Computed values

Compound & Space group & Functional & Remark & Energy of mixing from SnCdSSe and SnCdSTe in the Pmmn structure [meV/atom] \\
\hline
Cd$_4$Sn$_4$S$_4$Te$_3$Se & Fmm2 & LDA & doubtful: it includes the strain energy of another functional's geometry & 8.065 \\
Sn2Cd2S2TeSe & Pmm2 & MACE-MPA-0 (machine-learned potential) & - & 4.315 \\